## cubic InZn₂Ca (space group Fm3̄m)
PET-OMAD-S (machine-learned potential) results
compression modulus: 51 GPa

## Cs2ZrBrCl5 (space group Cm)
PET-OMAD-S (machine-learned potential) results
compression modulus: 12 GPa

## tetragonal ordered In₀.₂₅Ga₀.₅Al₀.₂₅Sb (space group I4̄2m)
SevenNet-0 (machine-learned potential) results
compression modulus: 41 GPa

## Sc2S3 (space group Immm)
PET-OMAD-S (machine-learned potential) results
compression modulus: 39 GPa